DFT results

[harmonic transition-state theory on RPBE//rev-vdW-DF2] CH3OH* → CH3O* + H* on Ir(211) precovered with 12.8 F/nm², cell cross-section 1.09 nm^2 (remark: the layer rearranges into a higher form than its reference, and a lower one may exist; the barrier may be far too high, as the path may not begin at the reactant's lowest pose): log₁₀(k_−1/s⁻¹), reverse step, per site with θ = 1 for each reacting adsorbate, T = 300 °C = 7.9
[r²SCAN+rVV10] polar orthorhombic HfO2 (space group Pca2_1) with 6.25% of the cations replaced by Y and 6.25% by Nb, -2% biaxially strained (001) film, disorder represented by a single Hf28Y2Nb2O64 SQS, concerted polarization flip along the tetragonal pathway (remark: this method missed its lab check; real films switch at far lower fields): Ec (intrinsic, max. path slope, forward) = 16.6 MV/cm, homogeneous-switching coercive field from the path's steepest slope, backward = 17.2 MV/cm